a-InGaZnO$_{4}$, O atom (bonded to 1 In, 1 Ga and 1 Zn; 3.01 Å from the defect) at interstitial H (charge -1; as H on metal; nearest metals Ga at 1.6 Å, Zn at 1.7 Å, In at 2.9 Å, Zn at 3.0 Å and Zn at 3.5 Å) by HSE06 on r2SCAN geometries (remark: such values missed their lab check; a learned potential made the glass; usually not the lowest form at this charge; includes a lasting rearrangement of the glass) -> C_Q(¹⁷O) 5.40 MHz